First-principles data

| Compound | Space group | Case | Functional | Remark | ω_max(Γ) [cm^-1] |
|---|---|---|---|---|---|
| ZrAuCu4 | P6/mmm | - | DFT-PBEsol | without LO-TO splitting | 234 |
| Fr2CaH4 | I4/mmm | - | DFT-r2SCAN | without LO-TO splitting | 995 |
| V2ScB6 | P6/mmm, no. 191 | - | DFT-PBEsol | without LO-TO splitting | 987 |
| HgZn2SeTe2 | Imm2 | +1% uniaxial strain along [010] | Stillinger-Weber (force field) | without LO-TO splitting | 300 |
| Ag2LaSrAs2 | P-3m1, no. 164 | at the lattice parameters of SrLaAg2Sb2 | DFT-PBEsol | without LO-TO splitting | 137 |
| niobium subcarbide | P-3m1, no. 164 | uniaxial strain ∥ [0001]: -2.4% | DFT-r2SCAN | without LO-TO splitting | 618 |
| InTl4Br3I2 | C2/m, no. 12 | - | DFT-PBEsol | without LO-TO splitting | 97 |
| Ir2HfSc2 | P-3m1, no. 164 | uniaxial strain ∥ [11-20]: +2.25% | DFT-r2SCAN | without LO-TO splitting | 258 |
| tin(IV) selenide | R-3m, no. 166 | - | optB88-vdW | without LO-TO splitting | 233 |
| Al2CdTe4 | P4/nbm, no. 125 | - | DFT-PBEsol | without LO-TO splitting | 341 |
| Mg2Ba4Sb3As | Cm, no. 8 | - | DFT-r2SCAN | without LO-TO splitting | 238 |
| Al2In3PAs4 | R3m, no. 160 | - | DFT-PBEsol | without LO-TO splitting | 362 |
| infinite-layer NiLaO2 | - | -2% isotropic strain within the (100) plane | DFT-PBEsol | without LO-TO splitting | 612 |
| Ga3In4P3As4 | R3m, no. 160 | - | DFT-PBEsol | without LO-TO splitting | 353 |
| copper indium ditelluride | R3m, no. 160 | - | DFT-PBEsol | without LO-TO splitting | 189 |
| IrGe2 | Pnnm, no. 58 | - | HSE12s | without LO-TO splitting | 282 |
| ordered Sn0.5Ge0.5O2 | Pmmm, no. 47 | - | DFT-r2SCAN | without LO-TO splitting | 864 |
| Fe2Ca2Ge2C | C2/m, no. 12 | - | DFT-r2SCAN | without LO-TO splitting | 861 |
| Al4Cu3Pt | P4/mmm, no. 123 | - | DFT-r2SCAN | without LO-TO splitting | 377 |
| Al3Nb5 | Cmmm, no. 65 | - | DFT-HSE06 | without LO-TO splitting | 335 |
| CsAuMgTe2 | Cmme | - | DFT-r2SCAN | without LO-TO splitting | 285 |
| AgNiCo | I4mm, no. 107 | - | EAM (force field) | without LO-TO splitting | 242 |
| Fe2MnSi | Fm-3m, no. 225 | -0.8% isotropic strain within the (110) plane | PET-OMat-S (machine-learned potential) | without LO-TO splitting | 358 |
| AlIn2As3 | Imm2, no. 44 | - | DFT-r2SCAN | without LO-TO splitting | 342 |
| ZnCd2SeTe2 | Imm2, no. 44 | - | DFT-PBEsol | without LO-TO splitting | 183 |
| Cu3Nb | P63/mmc, no. 194 | - | PET-OMat-S (machine-learned potential) | without LO-TO splitting | 239 |
| Ag3TaSe2Te2 | Cmm2 | - | DFT-PBEsol | without LO-TO splitting | 252 |
| CdZnS2 | Pmc21 | - | DFT-r2SCAN | without LO-TO splitting | 324 |
| ordered Zr0.25Ti0.75S2 | R-3m, no. 166 | under 3 GPa | DFT-r2SCAN | without LO-TO splitting | 387 |
| VScN2 | R-3m, no. 166 | - | DFT-r2SCAN | without LO-TO splitting | 660 |
| ordered InAs0.75Sb0.25 | R3m, no. 160 | - | optPBE-vdW | without LO-TO splitting | 200 |
| AsVO4 | I41/amd | - | DFT-PBEsol | without LO-TO splitting | 863 |